restructured amorphous InGaZnO4 surface bearing OH groups following uptake of 3.4 HCl per nm², removal of one surface atom as ZnCl2(g), 1.16 nm² cell by rev-vdW-DF2//r²SCAN+rVV10 (remark: not checked against measurements; a rebuilt layer, which a real surface needn't reach; an upper bound; one patch of a glass that a learned potential made) → removal energy (at the easiest site found, with any ligands taken from the surface) 2.09 eV
a bilayer of α-In2Se3-type Ga2Se3 (fourfold side up) on α-In2Se3-type Ga2Se3 (fourfold side down) sliding from AbBcA BaCcB to AbBcA CbAaC stacking, sites lettered from the bottom, anions in capitals by LDA (remark: not checked against measurements; the LDA lacks long-range dispersion) → interlayer binding energy 10.62 meV/Å²
aqueous reaction in which HF breaks the Ge-Ge bond of the Ge model cluster Ge(OH)3-GeH3, 3 further explicit waters, etchant at 1 mol/L, associative path by PBE0-D3(BJ)/SMD//B3LYP-D4 (remark: this method missed its lab check) → Gibbs energy of the reactant complex relative to the separated reactants (25 °C) 15.8 kJ/mol, Gibbs energy of the first intermediate relative to the separated reactants (adduct, 25 °C) 48.8 kJ/mol, Gibbs energy of the second intermediate relative to the separated reactants (with the bond broken and a new group on the center, 25 °C) 149.0 kJ/mol, Gibbs energy of the product complex relative to the separated reactants (25 °C) 29.4 kJ/mol
thermal ALD process for NbSi2 with Nb(CH3O)5 as the first precursor and Si2H6 as the second reactant on Si-terminated NbSi2(10-12), doses: 10 Pa for 2 s then 100 Pa for 10 s, with 5 s purges by a mean-field microkinetic model on optB88-vdW//rev-vdW-DF2 (worse than guessing on published processes) (remark: this model missed its lab check; growth from the precursor alone may be false; the model has no sink for the precursor's carbon, so any that stays limits growth; saturation is unsure, as dense layers rebuild the surface; no growth of NbSi2, with solid C favoured; that may be false, as this functional puts deposition too far uphill; not yet steady) → net Nb growth per cycle (400 °C) 0.11 atoms/nm², net Si growth per cycle (400 °C) 0.22 atoms/nm²
Si2H6(a) + F(a) → SiH3SiH2(a) + HF(a) on Mo3Si(110) (Si-terminated) by harmonic transition-state theory on rev-vdW-DF2 (remark: this method missed its lab check on barriers; an adsorbate has partly split) → log10 of the forward rate constant in s⁻¹ (200 °C, per site at unit coverages) 0.2, log10 of the forward rate constant in s⁻¹ (300 °C, per site at unit coverages) 2.4, log10 of the forward rate constant in s⁻¹ (400 °C, per site at unit coverages) 4.0, log10 of the backward rate constant in s⁻¹ (300 °C, per site at unit coverages) 7.2
amorphous multicomponent oxide with In, Ga and Zn cations in a mole ratio of 1:3:6, Zn atom (with a share of the trapped electrons; neighbours O at 2.02, 2.03 and 2.22 Å; nearest metal Zn at 2.36 Å; 3.41 Å from the defect) at interstitial H (charge -1; as a hydroxyl; nearest metals Zn at 2.5 Å, Zn at 2.5 Å, Zn at 2.6 Å, Zn at 2.8 Å and Zn at 3.0 Å) by LAK ΔSCF on r²SCAN geometries (remark: not checked against measurements; a learned potential made the glass; it may ionize in a larger cell; metals trap two of the electrons, and in HSE06 such forms are almost never as stable as charge +1; without the cell's charged background, about 0.2 eV higher per unit of positive charge) → core-level Zn 2p binding-energy shift (relative to its element's mean in the defect-free film) -0.72 eV
monoclinic HfO2, As_O center, in its lowest form at each charge by r2SCAN (remark: not checked against measurements) → relaxation volume (charge -1, Fermi level at the valence band top) 7.3 Å³, relaxation volume (charge -1, Fermi level at the conduction band bottom) 6.4 Å³, slope of the formation energy with tensile biaxial strain in the (001) plane (charge -1, Fermi level at the valence band top) -393 meV/%, slope of the formation energy with tensile strain under uniaxial stress along [100] (charge -1, Fermi level at the valence band top) -66 meV/%
an O vacancy with added N near the interface of amorphous Al2O3 on amorphous InGaZn4O7, 0.4 Å into the amorphous Al2O3 from interface 2 by HISS (remark: one site in one model; not checked against measurements) → binding energy (positive if bound) relative to a free N atom (charge +1 before and after) 4.53 eV, binding energy (positive if bound) relative to a free N atom (charge 0 before and after) 5.37 eV
Al (Fm-3m), cleavage fracture on a (111) plane decorated with Nb_Al substitutional defects, 3.63 Nb per nm² or 1 per 4 primitive cells of the plane, neutral cell, cut between atomic planes 2.30 Å apart by r²SCAN+rVV10 on r²SCAN geometries (remark: the same calculation in r2SCAN missed its lab check) → change in the relaxed work of separation per Nb atom (its segregation energy from the crystal to the new surface, negative if it embrittles) 0.34 eV, relative change in the relaxed work of separation (from the pure crystal's) 8.9 %
the coincidence interface of Ir(111) with O-terminated α-quartz SiO2(0001), matched at 13:4 surface cells, rotated by 13.9°, SiO2 strained by -0.4% and -0.4% by RPBE (remark: not checked against measurements; an idealized interface; the partner has distorted; the bare oxygen-rich face may have a lower form) → work of cleaving inside the Ir, leaving its interfacial layer attached 4.39 J/m²
the aqueous cleavage of the Si-O bond of Si(OSiH3)2(OH)-OSiH3 (a cluster model of SiO2) by NH2OH (by its O), 3 further explicit waters, etchant at 1 mol/L, associative path by ωB97M-V/C-PCM//B3LYP-D4 (remark: this method missed its lab check; in ωB97M-V/SMD it lies below a neighboring minimum, so is no barrier from that side) → Gibbs energy of the second transition state relative to the separated reactants (H transfer, 25 °C) 92.9 kJ/mol, Gibbs energy of the third transition state relative to the separated reactants (Si-O breaks, 25 °C) 89.1 kJ/mol
free pair of neutral fluorine and chlorine atoms, lowest electronic state found, head-on collision, by centre-of-mass energy by scalar-relativistic r²SCAN (remark: not checked against measurements) → distance of closest approach (at 1000 eV) 0.3508 Å, distance of closest approach (at 3000 eV) 0.2154 Å
nickel silicide NiSi2 (Fm-3m), freestanding 3.11-nm-thick (111)-oriented thin film, 30 atomic layers, both faces Si-terminated and cut 0.78 Å above the next Ni layer, 300 K, current along [10-1] by r2SCAN (remark: not checked against measurements) → ballistic conductance per width 18.5 G₀/nm, ballistic conductance per cross-sectional area 0.462 ×10¹⁵ S/m², ratio to the bulk's ballistic conductance per area 0.838, ratio to the bulk's conductivity (at the same constant relaxation time) 0.686
gaseous Ru(CO)3(tBu-dad), name: tricarbonyl(1,4-di-tert-butyl-1,4-diazabutadiene)ruthenium by r²SCAN-D4//ωB97X-D3(BJ) (remark: not checked against measurements) → vertical ionization energy 6.44 eV, adiabatic ionization energy 6.29 eV, vertical electron affinity 0.67 eV, adiabatic electron affinity 1.24 eV, anion vertical detachment energy 1.53 eV
SiO2, primary knock-on silicon atom, α-quartz structure, bonded to 4 O, 180-atom cell at 0 K, kicked about 3° off the line of one of its bonds, towards that neighbour, 3° from pointing at a bonded neighbour, 109° from the c axis, on a line that passes 0.1 Å from the O atom 1.6 Å ahead by r²SCAN molecular dynamics (remark: this method missed its lab check in oxides; from the kinematics of one head-on collision with a free atom) → minimum Xe ion energy to give the threshold recoil (for any lasting damage) 48.9 eV, minimum electron energy to give the threshold recoil (for any lasting damage) 284 keV
single Ru adatom at a B step (with a triangular microfacet) of Ru(0001), with W in every third edge site by r²SCAN+rVV10 (remark: this method missed its lab check on barriers; the program warned about an electronic state; the slab's magnetism may be an artefact; the added element's arrangement is assumed) → hopping barrier on the upper terrace 0.562 eV, hopping barrier along the step's foot 0.652 eV, barrier for descending the step by a hop, from its upper edge 0.677 eV, Ehrlich-Schwoebel barrier by a hop (descent saddle less terrace saddle) 0.072 eV, Ehrlich-Schwoebel barrier by exchange (descent saddle less terrace saddle) 0.234 eV
fluorinated α-Al2O3(0001), with 15.3 F per nm², reaction Al* + 3 F* + 2 NH3(g) → Al vacancy + AlF3(NH3)2(g) at a top Al atom (originally bonded to 3 O and 3 F), 1.37 nm² cell by rev-vdW-DF2//r²SCAN+rVV10 (remark: not checked against measurements) → overall reaction energy per atom removed 1.46 eV
Ge–O bond cleavage in Ge(OH)3-OSiH3 (a cluster model of SiGe oxide) by H3PO4 in aqueous solution, 3 further explicit waters, etchant at 1 mol/L, associative path by PBE0-D3(BJ)/SMD//B3LYP-D4 (remark: this method missed its lab check) → Gibbs energy barrier at 25 °C (largest rise from the reactants or any minimum reached first) 35.4 kJ/mol, log10 of the Eyring rate per bond in s⁻¹ (25 °C, 1 mol/L of etchant) 6.6
ZrO2 (amorphous), reaction Zr-O + H2O → Zr-OH + H-O of one molecule with one Zr-O bond, at one 2.02 Å bond picked as typical, with the attacked Zr bonded to 7 O, and the leaving O to 3 Zr at angles of 107° and 145° to the bond by transition-state theory on r²SCAN+rVV10 (remark: not checked against measurements; a learned potential made the glass; other bonds change too; the search is unsure in glasses with a metal; rough, as the saddle's unstable mode wasn't resolved; the attacked bond doesn't fully break; no tunnelling or back reaction) → log10 of the rate per bond in s⁻¹ (in equilibrium with the gas at 1 bar, 400 °C) -5.8, log10 of the rate per bond in s⁻¹ (in equilibrium with the gas at 1 bar, 900 °C) -1.3
the aqueous conversion of [Ta(O2)(OH)4(H2O)]⁻ (distorted pentagonal bipyramidal, singlet, ligand bound by 2 O) to [TaO(O2)(OH)2(H2O)]⁻ (octahedral, singlet, ligand bound by 2 O), balanced by liquid water; ligand, in any protonation state: peroxide by r²SCAN-D4/SMD//B3LYP-D4 with no outer waters (remark: not checked against measurements) → standard Gibbs energy change at 25 °C 11.6 kJ/mol
an isolated pair of neutral Br and Os atoms, lowest electronic state found, relative to the separate atoms by scalar-relativistic PBE0 (remark: not checked against measurements; lacks spin-orbit coupling, which matters here) → interaction energy (1.1 Å apart) 133.6 eV, interaction energy (1.2 Å apart) 83.54 eV, interaction energy (1.3 Å apart) 52.12 eV, interaction energy (1.4 Å apart) 32.13 eV, interaction energy (1.5 Å apart) 19.31 eV, interaction energy (1.6 Å apart) 10.69 eV
aqueous [Sn(OH)3]⁻, trigonal pyramidal, singlet by B3LYP-D4/C-PCM with no outer waters → bond length from Sn to hydroxide 2.124 Å
gas-phase reaction Ru(PhEt)(chd) → Ru(chd) + PhEt, PhEt: ethylbenzene, chd: 1,3-cyclohexadiene by ωB97M(2)//PBE0-D3(BJ) (remark: not checked against measurements; far from the other functionals) → reaction enthalpy at 298 K 362.1 kJ/mol
gas-phase negative ion formation via e⁻ + SnF3Cl → SnF2Cl⁻ + F by CCSD(T)//ωB97X-D3(BJ) (remark: not checked against measurements) → thermochemical threshold energy at 0 K 0.54 eV